Calculated properties

DFT-HSE06 run on rutile titanium(IV) oxide (space group #136), Mo_Ti defect, charge +1, spin 1/2, about Cs symmetry, nucleus: Mo with 6 O at 1.79 to 2.09 Å, part of the defect and with the most spin (remark: transition-metal guests' couplings missed their lab check; its structure isn't quite that of the measured centre; the orbital term is left out, and may be large) finished: smallest-magnitude principal value of the ⁹⁵Mo hyperfine tensor = 35.0 MHz, intermediate-magnitude principal value of the ⁹⁵Mo hyperfine tensor = 45.8 MHz, ⁹⁵Mo principal hyperfine coupling constant of largest magnitude = 143 MHz, core-polarisation component of the molybdenum-95 isotropic hyperfine interaction = 18.5 MHz